Simulation summary

We ran DFT (r2SCAN) on MgHf2Al3 (P63/mmc, no. 194) and found that its ρλ along the worst axis is 21.8 ×10⁻¹⁶ Ω m² and its degree of spin polarization of the current is -5 %.
We ran DFT (r2SCAN) on ScTi5Ir6 (Immm) and found that its ρλ along the worst axis is 16.6 ×10⁻¹⁶ Ω m².